Calculated properties

rhombohedral IGZO (ZnInGaO4) in No. 160, In-site Sr (Sr_In), ordered host, defect charge -1, defect density 1E20/cm³, carrier scattering of phonons omitted, direction-averaged / PBEsol (partly with r2SCAN force constants) + T-matrix and Boltzmann transport (remark: the same calculation in r2SCAN missed its lab check on dopants that give free carriers; the defect's scattering is probably a little low; the real, disordered material conducts heat much less well) / LTC at 300 K with the defect modelled solely by changes in interatomic force constants 20.8 W m-1 K-1
4H-carborundum in No. 186, Si-site Y (Y_Si), neutral defect with 1 unpaired electron, at the Si k site of the 4H polytype, orientationally averaged / HSE06 (partly with r2SCAN force constants) + T-matrix and Boltzmann transport (remark: the same calculation in r2SCAN missed its lab check; leaves out scattering by the defect's spin or reorientation; rough, as its electronic state depends on the k-points) / lattice thermal conductivity κL (300 K, 1e17 defects/cm³) 466 W m-1 K-1 / phononic thermal conductivity at 300 K with 1 × 10¹⁸ defects per cubic centimeter 431 W m-1 K-1 / κL at 300 K with 1 × 10¹⁹ defects/cm³ 314 W m-1 K-1 / kph (300 K, defect conc. 1e20 cm⁻³) 144 W m-1 K-1